Computed values

Within SevenNet-l3i5 (machine-learned potential), Ni₅In₃ (space group Cmmm, orthorhombic) (+1.6% (010) biaxial strain, out-of-plane dimension fixed) is found to have an E_strain of 6.334 meV per atom and a half-trace of the in-plane stress tensor (compression negative) of 4.228 GPa. Co3Ge2 (space group R-3m) was studied in r²SCAN (remark: doubtful: it includes the strain energy of another functional's geometry), where its formation energy from the elements equals -0.02 eV per atom. Ga4NAs3 (space group Pmm2) was studied in PET-OMAD-S (machine-learned potential), where its volume equals 19.3 Å³ per atom. Within HSE06+D3, Hf₄O₄TeS₃ (space group I4mm, tetragonal) (I4mm ordered phase, 43% dissimilar pairs) is found to have a volume of 16.6 Å³ per atom.